First-principles data

- Al in Fm-3m, randomly placed Co atoms on Al sites, 12.0 per 100 lattice sites, begun with parallel moments, atoms at rest, averaged over directions: r²SCAN + Kubo-Greenwood on PBEsol geometries (remark: this functional tends to overestimate metals' moments) residual resistivity ρ_↑ of the spin channel parallel to the initial magnetic moments 77 uOhm cm, residual electrical resistivity of the down-spin subband alone (initial moments taken as spin up) 110 uOhm cm
- the gas-phase oxidative addition Pt(CH3)2(CO)2 + CH4 → PtH(CH3)3(CO)2: PW6B95-D3(BJ)//ωB97X-D3(BJ) (remark: the same calculation in ωB97M-V missed its lab check on activation energies) enthalpic barrier at 298 K from infinitely separated reactants along the singlet reaction path 241.2 kJ/mol
- GaAs, Mg-vacancy pair (MgGa–VAs), charge-state-specific ground-state geometry: hybrid DFT (HSE06) ΔE_f (q = -1, E_F = E_VBM) at a hydrostatic volume change ΔV/V_0 = -1.5% -124 meV, formation energy relative to the unstrained crystal at -2% biaxial strain in the (001) plane, most stable orientation, defect charge -1, Fermi energy at the valence band edge -476 meV, E_form(ε = -1%) − E_form(ε = 0), uniaxial σ ∥ [110], q = -1, E_F = E_V, lowest-energy orientation -164 meV
- ferroelectric orthorhombic HfO2, Ta-Y pair (TaHf–YHf), charge +1, spin 1/2, about C1 symmetry, nucleus: Y with 8 O at 2.18 to 3.04 Å, part of the defect, 2.37 Å from the atom with the most spin: hybrid DFT (HSE06) (remark: the electron may be partly the host's own; the isotropic part lacks core polarization) isotropic HFCC of ⁸⁹Y 1.61 MHz, ⁸⁹Y dipolar hyperfine coupling constant T (A∥ = A_iso + 2T) -0.51 MHz
- the aqueous cleavage of the Si-Br bond of Si(SiH3)3-Br (a cluster model of silicon after a halogen's etch) by water (helped by H3PO4), 3 further explicit waters, etchant at 1 mol/L, associative path: ωB97M-V/SMD//B3LYP-D4 (remark: this method missed its lab check; another of the molecules may react from a side branch more easily; rough, as its top isn't a saddle) ΔΔG‡_solv (continuum model, 25 °C) 12.0 kJ/mol, zero-point energy contribution to the Gibbs free energy of activation at 25 °C 6.7 kJ/mol, finite-temperature enthalpy correction to the Gibbs free energy barrier (without ZPVE) at 25 °C -0.6 kJ/mol, activation entropy term −TΔS‡ at 25 °C 57.9 kJ/mol
- Si-C bond-breaking step in the aqueous etch of Si(OH)2F-CH3 (low-k organosilicate glass cluster model) by two HF, 3 more waters included explicitly, 1 mol dm⁻³ etchant with its components already associated, proceeds associatively, not by the lowest path found: r²SCAN-D4/SMD//B3LYP-D4 (remark: this method missed its lab check) maximum Gibbs energy rise from the reactants or any minimum to a later transition state at 25 °C 134.6 kJ/mol
- hydroxylated α-Al2O3 (0001) facet with bridge-bonded OH at a surface concentration of 15.3/nm², Al atom (bonded to 3 I, and to 3 O of the surface) of intact adsorbed AlI3, areal coverage of 0.73 per square nanometer: r²SCAN ΔSCF on r²SCAN+rVV10 geometries (remark: its lab check passed, but had no case like this; its calibration, in a metal, may not carry over) Al 2p3/2 binding energy (referenced to the vacuum level of the adsorbate-free surface, calibrated to one measured line) 78.82 eV
- reaction Si(SiH3)F2-SiH3 + F⁻ (Si-Si cleavage, aqueous, Si cluster model), plus 4 explicit H2O, etchant conc. 1 M, proceeding associatively: r²SCAN-D4/SMD//B3LYP-D4 (remark: this method missed its lab check; the change with temperature is unreliable) lg(k/s⁻¹) per bond from Eyring theory at 80 °C and c(etchant) = 1 mol/L 4.1